First-principles data

* rhombohedral Hf2Ti3CN4 in R3m, #160, biaxially strained by -3% in the (0001) plane, cell otherwise fixed: DFT-r2SCAN electronic DOS in a window of about ±0.2 eV centered on the Fermi energy 0.327 states/eV per atom
* beta-cobalt aluminide, with the lattice vectors of CoFe: PW91 electronic DOS in a window of about ±0.2 eV centered on the Fermi energy 0.435 states/eV per atom, Fermi velocity averaged over the Fermi surface 3.106 10⁵ m/s, maximum spin magnetic moment on a single atom 0.000 μ_B
* TlSbPBr in R3m: DFT-PBE electronic DOS in a window of about ±0.2 eV centered on the Fermi energy 0.122 states/eV per atom
* EuFe2PAs in I4mm, -1.6% uniaxial strain along [100]: DFT-PBE (remark: doubtful) electronic DOS in a window of about ±0.2 eV centered on the Fermi energy 0.884 states/eV per atom, spin polarization near EF 39.49 %
* LiVO2 in R3m: TPSS (remark: doubtful) electronic DOS in a window of about ±0.2 eV centered on the Fermi energy 0.537 states/eV per atom, Fermi velocity averaged over the Fermi surface 2.708 10⁵ m/s
* rhombohedral AgNiBiBr in R3m, #160, 4.5 GPa: RPBE electronic DOS in a window of about ±0.2 eV centered on the Fermi energy 0.573 states/eV per atom, Fermi velocity averaged over the Fermi surface 3.905 10⁵ m/s
* W3Mn in Pm-3n: DFT-PBE (remark: doubtful) electronic DOS in a window of about ±0.2 eV centered on the Fermi energy 1.059 states/eV per atom
* tetragonal Pb2ZrRuO6 in P4mm, #99: DFT-PBE electronic DOS in a window of about ±0.2 eV centered on the Fermi energy 0.292 states/eV per atom, spin polarization near EF -57.34 %, maximum spin magnetic moment on a single atom 1.328 μ_B
* Ba4BiSb in I4mm, -2% biaxial strain in the (001) plane: AM05 (remark: doubtful) electronic DOS in a window of about ±0.2 eV centered on the Fermi energy 0.571 states/eV per atom
* TiNiSi2 in P4/mmm: LDA (VWN) electronic DOS in a window of about ±0.2 eV centered on the Fermi energy 0.473 states/eV per atom, Fermi velocity averaged over the Fermi surface 4.310 10⁵ m/s
* NiAuSn8 in C222, +2% biaxial strain in the (001) plane, other dimensions held: optB88-vdW electronic DOS in a window of about ±0.2 eV centered on the Fermi energy 0.419 states/eV per atom
* monoclinic CrTaTe4 in P2/m, #10: DFT (LDA) electronic DOS in a window of about ±0.2 eV centered on the Fermi energy 0.456 states/eV per atom, spin polarization near EF -2.30 %, maximum spin magnetic moment on a single atom 2.433 μ_B
* trigonal niobium disulfide (NbS2) in P-3m1, #164: PBE+D3(BJ) electronic DOS in a window of about ±0.2 eV centered on the Fermi energy 0.537 states/eV per atom, Fermi velocity averaged over the Fermi surface 4.874 10⁵ m/s
* trigonal VMoCl6 in P-31m, #162, -1% biaxial strain parallel to (10-10): rVV10 electronic DOS in a window of about ±0.2 eV centered on the Fermi energy 0.592 states/eV per atom, spin polarization near EF 79.83 %, maximum spin magnetic moment on a single atom 1.417 μ_B, E_strain 0.893 meV/atom, mean in-plane normal stress in the tension-positive convention -0.712 GPa
* orthorhombic MnPtTe2 in Pmma, #51: DFT-r2SCAN (remark: doubtful: it relaxed to a cell whose proportions differ from the given one's by over 8%) electronic DOS in a window of about ±0.2 eV centered on the Fermi energy 0.551 states/eV per atom, spin polarization near EF -10.14 %, maximum spin magnetic moment on a single atom 4.223 μ_B
* hexagonal CdHgPF in P-6m2, #187: PW91 electronic DOS in a window of about ±0.2 eV centered on the Fermi energy 0.131 states/eV per atom
* tetragonal MnFePd2 in P4/mmm, #123: WC (remark: not the ground state) electronic DOS in a window of about ±0.2 eV centered on the Fermi energy 1.072 states/eV per atom, Fermi velocity averaged over the Fermi surface 3.063 10⁵ m/s, spin polarization near EF -67.67 %, maximum spin magnetic moment on a single atom 3.696 μ_B
* cubic ScIn3 in Pm-3m, #221, with the lattice vectors of LaIn3: LDA+U (remark: doubtful) electronic DOS in a window of about ±0.2 eV centered on the Fermi energy 0.516 states/eV per atom
* A15 Nb3Pb in Pm-3n, #223: DFT-PBEsol (remark: doubtful: the average over energy may be far from the value at the Fermi level itself, and can even change the other way) electronic DOS in a window of about ±0.2 eV centered on the Fermi energy 1.369 states/eV per atom
* cubic Ce3Sn in Pm-3m, #221: DFT-r2SCAN electronic DOS in a window of about ±0.2 eV centered on the Fermi energy 1.883 states/eV per atom, Fermi velocity averaged over the Fermi surface 2.013 10⁵ m/s, spin polarization near EF 29.37 %, maximum spin magnetic moment on a single atom 1.032 μ_B
* tetragonal BaCaCr2O6 in P4/mmm, #123, without spin polarization: r²SCAN+rVV10 electronic DOS in a window of about ±0.2 eV centered on the Fermi energy 0.598 states/eV per atom
* rhombohedral SnZrS2 in R-3m, #166, 1 GPa: DFT-PBEsol electronic DOS in a window of about ±0.2 eV centered on the Fermi energy 0.556 states/eV per atom, Fermi velocity averaged over the Fermi surface 5.500 10⁵ m/s
* hexagonal V6SiGe in P-6m2, #187: DFT-PBE electronic DOS in a window of about ±0.2 eV centered on the Fermi energy 1.202 states/eV per atom
* Mn3Ge in Pm-3m: DFT-PBE electronic DOS in a window of about ±0.2 eV centered on the Fermi energy 1.079 states/eV per atom, spin polarization near EF 61.17 %, maximum spin magnetic moment on a single atom 1.683 μ_B; vs experiment: Mn3Ge (hexagonal, P63/mmc): ordered moment 2 μB (for Mn, neutron diffraction)